formula  symmetry  method  a-axis length [angstrom]  length of lattice vector b [angstrom]  unit-cell parameter c [angstrom]
YScSi₂O₇  C2  r²SCAN  6.716  8.676  4.684